First-principles data

Task: estimate the GGA-PBEsol result for Si on the Al site at the coincidence interface between RuAl(110) and N-terminated TiN(111) (interfacial solute density of one atom per 1.64 nm², 13:21 surface cells in coincidence at 11.3°, TiN side strained by 1.7% and -1.2%) (remark: not checked against measurements; an idealized interface, with no sites tried inside the TiN).
Answer: minimum segregation energy over all sites, relative to a substitutional site in bulk RuAl (negative if bound) 0.03 eV

Q: What does r²SCAN give for Mn_Ru at the Σ3 (111)[1-10] STGB in CsCl-type RuAl (areal solute density 1/0.62 nm⁻²) (remark: not checked against measurements)?
A: The minimum segregation energy over all sites, relative to a substitutional site in bulk RuAl (negative if bound) is -0.05 eV.